{"compound": "K2S2O4ClF", "space_group": "Pm", "system": "-2% uniaxial strain along [100]", "method": "HSE06@PBE", "calculated direct gap E_g,dir [eV]": 2.674}
{"compound": "CaAgP", "space_group": "P-62m", "method": "HSE", "calculated direct gap E_g,dir [eV]": 0.219}
{"compound": "TiSiO4", "space_group": "P-3m1", "method": "r²SCAN", "calculated direct gap E_g,dir [eV]": 3.726}
{"compound": "ilmenite-type ZnGeO3", "space_group": "R-3", "system": "-1% biaxial strain in the (10-10) plane", "method": "RPBE+D3", "calculated direct gap E_g,dir [eV]": 2.377}